* Mg4ZnO5 (space group R-3m), -0.8% biaxial strain in the (0001) plane: HSE06+BSE binding energy of the first direct exciton 0.669 eV, refractive index n at 589 nm with electron-hole interaction 1.855
* Al3As2Sb (space group P3m1): DFT-r2SCAN atomic volume 25.0 Å^3/atom
* ordered In0.25Ga0.75P (space group P3m1), (10-10) in-plane biaxial strain of -1.2%: DFT-PBEsol strain energy 3.290 meV atom⁻¹, ⟨σ∥⟩ (tension positive) -2.084 GPa
* Al4Pt (space group R-3m): SevenNet-l3i5 (machine-learned potential) compression modulus 98 GPa
* Ga2FeSi (space group P6_3/mmc), under biaxial strain of -3.6% in the (0001) plane, other dimensions fixed: WC density of states within about 0.2 eV of the Fermi energy 0.386 states/eV per atom, strain energy 47.54 meV atom⁻¹, ⟨σ∥⟩ (tension positive) -17.39 GPa
* AlNi2Mg (space group P4/mmm), uniaxial strain ∥ [110]: +1.5%: MACE-MPA-0 (machine-learned potential) strain energy 1.185 meV atom⁻¹, tension-positive uniaxial stress 1.956 GPa
* NaGeP (space group P6_3mc): PET-OMAD-S (machine-learned potential) (remark: without LO-TO splitting) highest Γ-point phonon frequency 363 cm-1
* K3NbSe4 (space group I-43m): TPSSh theoretical minimum direct band gap 2.420 eV
* Sc2GeSb2Te7 (space group P-3m1), (0001) in-plane biaxial strain of +1%: r2SCAN+rVV10 a-axis lattice constant 4.242 Å, unit-cell parameter c 23.99 Å, crystal density 5.770 g/cc, average nearest-neighbor distance ⟨dNN⟩ 2.957 Å, minimum distance from Te to its nearest neighbors 2.852 Å, longest Te–neighbour distance in the first coordination sphere 3.160 Å
* stannite-type HgCu2SiTe4, uniaxial strain ∥ [100]: +1.6%: DFT-HSE06 theoretical electronic band gap 0.77 eV
* BiCa2Sb2 (space group Immm), (100) in-plane biaxial strain of +1.2%: DFT-PBEsol atomic volume 29.8 Å^3/atom
* InSnRbBr2Cl4 (space group C2): HISS atomic volume 35.6 Å^3/atom